Within rev-vdW-DF2, CH₂C(C)C(C)CH₂ on the (101̄5) surface of ruthenium is found to have an adsorbate net charge from Bader charge analysis of -1.35 e, a work function change upon adsorption at one adsorbate per 1.35 nm² of -0.30 eV and a highest harmonic vibrational frequency of the adsorbate of 3064 cm-1.